First-principles data

Compound  Symmetry  Case  Theory  Remark  Result
NaBa4CuO4(CO3)2  I-42m  -  r2SCAN  signs depend on the cell's orientation  second-harmonic generation coefficient d14 2.35 pm/V
Pt2TeSe3  C2/m  -  r2SCAN with spin–orbit coupling  The undoped crystal's own electrons and holes change the coefficient by 10 μV/K or more up to 10²⁰ per cm³ at 300 K, up to 10²⁰ at 600 K and up to 10²¹ at 900 K, and the second set's often at heavier doping and lower temperature too. Those values, of which some even have their sign reversed, hang on the gap, and on giving electrons and holes the same relaxation time. r2SCAN usually makes a gap too narrow. HSE06 gives these bands a gap of 0.30 eV  intrinsic conductivity normalised by the scattering time τ along the axis of highest σ at 300 K 1.0 ×10¹⁸ per Ω m s; intrinsic conductivity normalised by the scattering time τ along the axis of highest σ at 600 K 5.5 ×10¹⁸ per Ω m s; intrinsic conductivity normalised by the scattering time τ along the axis of highest σ at 900 K 12 ×10¹⁸ per Ω m s; σ2/τ (undoped, 300 K) 0.83 ×10¹⁸ per Ω m s; σ2/τ (undoped, 600 K) 4.7 ×10¹⁸ per Ω m s; σ2/τ (undoped, 900 K) 11 ×10¹⁸ per Ω m s
Al4SiC4  P63mc  holes  r2SCAN with spin–orbit coupling  -  thermopower at 600 K for a doping level of 1e+18 cm⁻³ 740 μV K⁻¹; thermopower at 600 K for a doping level of 1e+19 cm⁻³ 542 μV K⁻¹; thermopower at 600 K for a doping level of 1e+20 cm⁻³ 343 μV K⁻¹; thermopower at 600 K for a doping level of 1e+21 cm⁻³ 140 μV K⁻¹
beta-MnTe2O5  -  -  r2SCAN+U  -  elastic compliance constant s11 at T = 0 K 17.3 1/TPa; elastic compliance constant s22 at T = 0 K 12.1 1/TPa; elastic compliance constant s33 at T = 0 K 21.4 1/TPa; elastic compliance constant s12 at T = 0 K -1.81 1/TPa; elastic compliance constant s13 at T = 0 K -10.6 1/TPa; elastic compliance constant s23 at T = 0 K -4.36 1/TPa